Q: What does HSE give for monoclinic AlB3N4 (#8)?
A: The theoretical min. direct gap is 4.424 eV.